Calculated properties

According to AM05, β-silicon carbide (biaxial ε_∥ = +1.5%, (110) plane) has a strain energy of 7.871 meV per atom and an avg. in-plane stress (+ = tension) of 8.031 GPa.

According to PBEsol, MgCaLi2Br4Cl2 in P1 (+2% strain along the [010] axis, no transverse cell relaxation) has a strain energy of 1.346 meV per atom and a tension-positive uniaxial stress of 0.885 GPa.

According to LDA, AuCs2As in Cmcm (+1.5% (001) biaxial strain, out-of-plane dimension fixed) (remark: doubtful: it relaxed to a cell whose proportions differ from the given one's by over 8%) has a strain energy of 3.202 meV per atom and an avg. in-plane stress (+ = tension) of 1.018 GPa.

According to PET-OMAD-S (machine-learned potential), Y2O2Se (yttrium oxyselenide) in P-3m1 (uniaxial [11-20] strain of -2%) has a strain energy of 3.172 meV per atom and a tension-positive uniaxial stress of -3.009 GPa.

According to vdW-DF-cx, alpha-tin monosulfide in Pnma (biaxial ε_∥ = -1.2%, (010) plane) (remark: doubtful: it relaxed to a cell whose proportions differ from the given one's by over 8%) has a strain energy of 1.485 meV per atom and an avg. in-plane stress (+ = tension) of -0.841 GPa.

According to HSE06, NbAs in I41md (+2.4% biaxial strain in the (100) plane, other dimensions held) has a strain energy of 24.01 meV per atom and an avg. in-plane stress (+ = tension) of 8.633 GPa.

According to rev-vdW-DF2, Ba2CaWO6 (barium calcium tungstate) in C2/m (uniaxial [001] strain of +1%) has a strain energy of 0.772 meV per atom and a tension-positive uniaxial stress of 1.695 GPa.

At the PBEsol level, Al3GaBAs5 in R3m (biaxial ε_∥ = -2.25%, (0001) plane) shows a strain energy of 11.28 meV per atom and an avg. in-plane stress (+ = tension) of -3.957 GPa.

At the PET-MAD-S 1.6 (machine-learned potential) level, GaNbO4 (gallium niobate) in C2/m (biaxial ε_∥ = -0.75%, (001) plane) shows a strain energy of 1.523 meV per atom and an avg. in-plane stress (+ = tension) of -2.621 GPa.

At the bond-order (force field) level, cubic cadmium telluride (uniaxial [110] strain of +0.8%) shows a strain energy of 0.293 meV per atom and a tension-positive uniaxial stress of 0.343 GPa.

At the SCAN+rVV10 level, BaAl2O4 (barium aluminate) in C2 (uniaxial [001] strain of -3.6%) (remark: doubtful) shows a strain energy of 11.07 meV per atom and a tension-positive uniaxial stress of -4.373 GPa.

At the r²SCAN+D3(BJ) level, Cu2HgZrSe2Te2 in Fmm2 (-1% biaxial strain in the (100) plane) shows a strain energy of 1.348 meV per atom and an avg. in-plane stress (+ = tension) of -0.802 GPa.